DFT results

## TiW3 [Cmmm]
PBE results
remark: doubtful: it includes the strain energy of another functional's geometry
E$_{form}$: 0.0 eV/atom